Computed values

Al<sub>2</sub>In<sub>2</sub>N<sub>3</sub>Sb (space group Pm), biaxial ε<sub>∥</sub> = -1.5%, (100) plane by PET-OMat-S (machine-learned potential) => softest optical mode frequency at q = 0 (negative if unstable) 65.12 cm-1
BMo<sub>2</sub>P (space group P6<sub>3</sub>/mmc) by HSE => softest optical mode frequency at q = 0 (negative if unstable) 132.5 cm-1
Nb3VZn2C2 (space group P3m1) by GGA-PBEsol => softest optical mode frequency at q = 0 (negative if unstable) 72.31 cm-1
GeMgS<sub>2</sub> (space group P6<sub>3</sub>mc) by r2SCAN+rVV10 => softest optical mode frequency at q = 0 (negative if unstable) 25.57 cm-1